DFT results

Q: What does rVV10 give for VSn₄S₁₀ in P3̄m1?
A: The E_f is -0.5 eV/atom.

Task: estimate the HSE06 result for In₃GaAl₂As₆ in Cm.
Answer: calculated direct gap Eg,dir 1.231 eV and median optical transition energy 4.742 eV